Ag2 Cd1 S3 Se1 Sn1 (Cm, #8), (111) slab by r²SCAN+rVV10 → specific surface energy 0.53 J/m^2